Simulation summary

Within r2SCAN+rVV10, C13H18Cl2FeN4O [P1, triclinic] is found to have a magnetisation μ0M of 0.12 T.